formula & functional & remark & SD of the effective U over sites [eV] \\
\hline
interstitial O in amorphous In-Ga-Zn oxide (In:Ga:Zn = 2:1:1) & HSE06 (relaxed in HSE06) & a learned potential made the glass; not checked against measurements, and a related check on crystals missed & 0.29 \\